DFT results

[r²SCAN] Sc4RhNi2 in R-3m, (0001) surface, 21.6 Å film: surface energy = 1.04 J/m²
[SevenNet-l3i5 (machine-learned potential)] SrTiSn3 in P63/mmc, (11-20) surface, 6.9 Å thick film: surface energy = 0.66 J/m²
[BEEF-vdW] BaIr in P63/mmc, (11-20) surface, 10.5 Å thick film (remark: doubtful: it includes the strain energy of another functional's geometry): surface energy = 0.73 J/m²
[PBEsol] Mn2FeCo in I-4m2, (100) surface, 6.9 Å thick film (remark: doubtful): surface energy = 3.63 J/m²
[r²SCAN] PtPd2Cu in Cmcm, (001) surface, 3.8 Å film: surface energy = 1.79 J/m²
[HSE06] NbW in Amm2, (110) surface, 7.8 Å thick film (remark: doubtful: it includes the strain energy of another functional's geometry): surface energy = 3.30 J/m²
[HISS] orthorhombic platinum silicide in Pnma, (110) surface, 9.1 Å thick film (remark: doubtful: it includes the strain energy of another functional's geometry): surface energy = 1.60 J/m²
[HSE06] CmCl3 in P63/m, (10-10) surface, 6.4 Å thick film (remark: doubtful: it includes the strain energy of another functional's geometry): surface energy = 0.07 J/m²
[HSE06] CuGeSiP3 in Cm, (010) surface, 5.6 Å thick film (remark: doubtful: it includes the strain energy of another functional's geometry): surface energy = 0.89 J/m²
[HSE06] Sc4PdGa3 in P4/mmm, (110) surface, 9.4 Å thick film (remark: doubtful: it includes the strain energy of another functional's geometry): surface energy = 1.28 J/m²
[r2SCAN+SOC] Ti3Sb in I4/mcm, (101) surface, 4.6 Å thick film (remark: doubtful: it includes the strain energy of another functional's geometry): surface energy = 1.44 J/m²
[r²SCAN] Sr2PdO4 in Pbam, (010) surface, 9.8 Å film: surface energy = 1.60 J/m²
[PBEsol] Rb2CoF4 in I4/mmm, (001) surface, 13.7 Å thick film: surface energy = 0.13 J/m²
[r2SCAN+D4] Li2CdSiS4 in I-4, (100) surface, 14.0 Å thick film: surface energy = 0.69 J/m²
[HSE06] MgSnF6 in R-3, (11-20) surface, 13.3 Å film: surface energy = 0.73 J/m²
[r²SCAN] TaMoSi in P-62m, (10-10) surface, 6.0 Å thick film: surface energy = 2.90 J/m²
[BEEF-vdW] YSc2S3 in P-3m1, (10-10) surface, 12.9 Å thick film (remark: doubtful: it includes the strain energy of another functional's geometry): surface energy = 1.15 J/m²
[LDA] cobalt monoboride in I41/amd, (110) surface, 5.2 Å thick film (remark: doubtful: it includes the strain energy of another functional's geometry): surface energy = 2.86 J/m²
[PET-MAD-S 1.6 (machine-learned potential)] Pt4AgCu5 in P4/mmm, (101) surface, 10.8 Å thick film: surface energy = 1.85 J/m²
[PBEsol] Pd5Ag4 in I4/mmm, (100) surface, 8.4 Å thick film: surface energy = 1.73 J/m²
[r²SCAN] Ag3In in Pmmn, (100) surface, 7.1 Å thick film: surface energy = 0.79 J/m²
[PBEsol] ordered CdS0.6Se0.4 in Cm, (010) surface, 6.3 Å thick film: surface energy = 0.41 J/m²
[BLYP] La2Rh2Au in Cmmm, (110) surface, 11.4 Å thick film (remark: doubtful: it includes the strain energy of another functional's geometry): surface energy = 0.78 J/m²
[r2SCAN+D3(BJ)-ATM] Rb2CdFCl3 in Immm, (010) surface, 12.9 Å thick film: surface energy = 0.31 J/m²